Calculated properties

Q: What does ωB97X-D3(BJ) give for gaseous GeCl2(OEt)⁺ (singlet, cation of: dichloro(ethoxo)germanium)?
A: The Ge partial atomic charge (Hirshfeld) is 0.74 e, the lowest net atomic charge on Cl from Hirshfeld population analysis is 0.08 e, the maximum Cl partial atomic charge (Hirshfeld) is 0.09 e and the net charge on the OC2H5 ligand from Hirshfeld population analysis is 0.09 e.

Task: estimate the ωB97X-D3(BJ) result for gaseous GeH(OMe)3⁺ (doublet, cation of: trimethoxygermane).
Answer: Ge partial atomic charge (Hirshfeld) 0.68 e, Hirshfeld charge of the lone H atom attached to the central Ge atom 0.02 e, least positive Hirshfeld partial charge on a methoxide ligand -0.04 e, highest Hirshfeld charge on a methoxy ligand 0.39 e, Hirshfeld spin population on the Ge atom 0.02 and Hirshfeld spin population on the terminal H atom bonded to the central Ge 0.00

Q: What does ωB97X-D3(BJ) give for gaseous GeMe(NH2) (name: amido(methyl)germanium)?
A: The Ge partial atomic charge (Hirshfeld) is 0.23 e, the net Hirshfeld charge on the Me ligand is -0.14 e and the Hirshfeld charge of the amido ligand is -0.09 e.

Q: What does ωB97X-D3(BJ) give for gaseous GeH2 (name: germylene)?
A: The Ge partial atomic charge (Hirshfeld) is 0.20 e and the Hirshfeld partial charge on each hydrogen atom is -0.10 e.

Q: What does ωB97X-D3(BJ) give for gaseous Ge(OH)(OiPr)⁺ (doublet, cation of: hydroxo(isopropoxo)germanium)?
A: The Ge partial atomic charge (Hirshfeld) is 0.79 e, the OH group charge (Hirshfeld) is 0.01 e, the sum of Hirshfeld atomic charges over the isopropoxido ligand is 0.20 e, the Hirshfeld spin population on the Ge atom is 0.51, the Hirshfeld fragment spin population ρ_spin of the hydroxo ligand is 0.17 and the Hirshfeld spin population of the OiPr group is 0.32.

Q: What does ωB97X-D3(BJ) give for gaseous GeMe3Br⁺ (doublet, cation of: bromotrimethylgermane)?
A: The Ge partial atomic charge (Hirshfeld) is 0.50 e, the least positive methyl ligand charge (Hirshfeld) is 0.08 e, the most positive methyl ligand charge (Hirshfeld) is 0.30 e, the Br partial atomic charge (Hirshfeld) is 0.04 e, the Hirshfeld spin population on the Ge atom is 0.14 and the lowest integrated Hirshfeld spin density on a single CH3 ligand is 0.04.

Q: What does ωB97X-D3(BJ) give for gaseous GeCl2(NMe3) (name: dichloro(trimethylamine)germanium)?
A: The Ge partial atomic charge (Hirshfeld) is 0.21 e, the Hirshfeld partial charge on each chlorine atom is -0.25 e and the Hirshfeld charge on the trimethylamine ligand is 0.29 e.

Q: What does ωB97X-D3(BJ) give for gaseous GeF(OH)2⁺ (singlet, cation of: fluorodihydroxogermanium)?
A: The Ge partial atomic charge (Hirshfeld) is 1.02 e, the F partial atomic charge (Hirshfeld) is -0.12 e and the partial charge per OH ligand by Hirshfeld partitioning is 0.05 e.

Task: estimate the ωB97X-D3(BJ) result for gaseous GeH2(NH3) (name: amminedihydridogermanium).
Answer: Ge partial atomic charge (Hirshfeld) -0.05 e, Hirshfeld partial charge of each terminal H ligand at the Ge center -0.13 e and stockholder (Hirshfeld) charge on the ammine group 0.31 e